Calculated properties

Ir$_{9}$CoFe$_{2}$ (P4/mmm, No. 123) | DFT (r2SCAN) | net spin moment 0.00 Bohr magnetons per atom
BaNa$_{4}$Sb$_{2}$ (R$\bar{3}$m, No. 166) | r2SCAN+rVV10 | formation energy per atom -0.76 eV atom⁻¹
Mg$_{3}$Sc$_{3}$Y (P6$_{3}$/m, No. 176) | DFT (r2SCAN) | 4d orbital population per Y atom (occupied states) 2.7 | yttrium 4d band centre (filled states only, Fermi level at zero) -1.16 eV | 3d orbital population per Sc atom (occupied states) 1.9 | scandium 3d band centre (filled states only, Fermi level at zero) -0.88 eV
AlAuMg$_{2}$ (P6$_{3}$/mmc, No. 194) | DFT (r2SCAN) | average Bader volume of Mg 6.7 Å^3 | average Bader volume of Au 47.1 Å^3 | average Bader volume of Al 13.7 Å^3